Mn2CaF6 (space group Pbcn)
functional: r²SCAN+U
largest atom-resolved magnetic moment: 4.19 μ_B
saturation magnetisation μ_0M_s: 0.00 T
magnetic energy difference ΔE = E_other − EFM (lowest-energy other order): -8 meV per magnetic atom

ilmenite-type MnNiO3
functional: r2SCAN
B0: 215 GPa

Ti9K9SbTe17 (space group P3m1)
functional: r2SCAN
theoretical density: 4.65 g/cm3
energy above the lowest-energy combination of other phases: 42 meV/atom
atomisation energy per atom: 3.52 eV/atom
density of states at the Fermi energy: 0.30 per eV per atom

Ti7CoN8 (space group Fm-3m)
functional: r2SCAN
B0: 287 GPa